Al on Hf's site next to N on O's site in monoclinic HfO2 in P21/c (charge -1, spin 1/2, on the O site with 3 Hf at a mean 2.08 Å, about C1 symmetry, nucleus: Hf with 6 O at 2.03 to 2.28 Å and 1 N at 2.17 Å, 2.17 Å from the atom with the most spin) was studied in HSE (remark: this charge is never the stable one; the isotropic part lacks core polarization), where its isotropic ¹⁷⁷Hf hyperfine coupling a equals -27.3 MHz and its axial ¹⁷⁷Hf hyperfine coupling b (A∥ = a + 2b) equals 1.14 MHz.